Calculated properties

1. Ag2TeI4 (I4/m): DFT-LDA calculated band gap Eg 1.36 eV
2. As2CuGa3Se2 (P-4m2, tetragonal), substitutional sulfur on the arsenic site, site fraction 1/8: optB88-vdW (remark: doubtful: it includes the strain energy of another functional's geometry) substitution energy -0.12 eV
3. C15 Laves phase TaV2, substitutional silver on the vanadium site, site fraction 1/16: DFT-LDA (remark: doubtful: it includes the strain energy of another functional's geometry) substitution energy 0.66 eV
4. MgN2Ti (R-3m, rhombohedral), (11-20) surface, slab thickness = 4.5 Å: r2SCAN meta-GGA CBM depth below vacuum 3.71 eV
5. Cs3RbK2Sb2 (P3m1), (11-20) surface, 12.3 Å film: r2SCAN meta-GGA surface energy σ 0.24 J/m2
6. SnTiZr (I4/mmm, tetragonal), (001) surface, slab thickness = 7.8 Å: HSE06 hybrid DFT E_vac − EF 3.33 eV
7. ClSbSe (C2/m, monoclinic): rVV10 formation energy per atom -0.61 eV atom⁻¹
8. Mo2TaTiW2 (I4/mmm, tetragonal): DFT (PBEsol) mean atomic volume 15.7 A^3/atom
9. Fe4PdPt (F-43m, cubic): MACE-MPA-0 (machine-learned potential) formation energy per atom -0.04 eV atom⁻¹
10. ZrTeHI, Sb substituting for Te in a sheet, 1 in 9: HSE06 hybrid DFT calculated largest energy gap near the Fermi level 1.287 eV, calculated occupied-unoccupied gap 0.588 eV, total magnetic moment per cell 1 Bohr magnetons, maximum site-projected spin moment 0.290 Bohr magnetons
11. As4B2In3P (Imm2, orthorhombic), (100) surface, slab thickness = 3.8 Å: DFT (PBEsol) ionization potential (IP) 4.20 eV
12. AsCl6K2Tl (R3, rhombohedral), substitutional strontium on the potassium site (site 1 of 2), site fraction 1/6: DFT (PBEsol) total magnetic moment per cell 1 Bohr magnetons, maximum site-projected spin moment 0.290 Bohr magnetons
13. ordered KTa0.5Nb0.5O3 (Cm, monoclinic): HSE06 hybrid DFT calculated largest energy gap near the Fermi level 3.689 eV, calculated occupied-unoccupied gap 3.689 eV [measured: KTa0.5Nb0.5O3 (alloy): band gap 3.6 eV]
14. Ti5GaSb2 (I4/mcm), (101) surface, 11.5 Å film: N12 (remark: doubtful: it includes the strain energy of another functional's geometry) surface energy σ 1.86 J/m2
15. PdRh8 (I4/mmm, tetragonal), (100) surface, slab thickness = 8.0 Å: r2SCAN meta-GGA E_vac − EF 4.36 eV
16. Na6O9S2 (I4/mmm, tetragonal), neutral vacancy on the oxygen sublattice (6-fold site), 34-atom supercell, elemental reference states: SevenNet-l3i5+D3(BJ) (machine-learned potential) defect formation energy 5.10 eV
17. F3Pb (I4/mmm, tetragonal): DFT (PBEsol) (remark: doubtful) direction-averaged hole mass mh (harmonic mean) 0.872 m_0
18. AuLa3Zn2, (110)-oriented film, around 8 angstroms thick, outermost gold swapped out for copper: HSE06 hybrid DFT E_vac − EF 3.01 eV
19. Ge4La2PdRh (Amm2, orthorhombic), (110) surface, slab thickness = 4.6 Å: r2SCAN meta-GGA surface energy σ 1.18 J/m2
20. ordered In0.25Ga0.25Al0.5P (I-4, tetragonal), neutral vacancy on the phosphorus sublattice, periodic cell with 32 atoms: r2SCAN meta-GGA (remark: doubtful) total magnetic moment per cell 0.333 Bohr magnetons, maximum site-projected spin moment 0.050 Bohr magnetons
21. As2S6Sn3 (P-3, trigonal): r2SCAN meta-GGA mean atomic volume 25.6 A^3/atom
22. InAlI4 (P21/m), neutral I vacancy (site 4 of 6), 24-atom cell: rVV10 total magnetic moment per cell 1 Bohr magnetons, maximum site-projected spin moment 0.285 Bohr magnetons
23. AlIn2MgSn2 (Ibam, orthorhombic): r2SCAN meta-GGA formation energy per atom 0.02 eV atom⁻¹
24. AgPd2Zr (P4/mmm, tetragonal): DFT (PBEsol) lowest zone-centre optic mode frequency (negative when imaginary) 117.1 cm^-1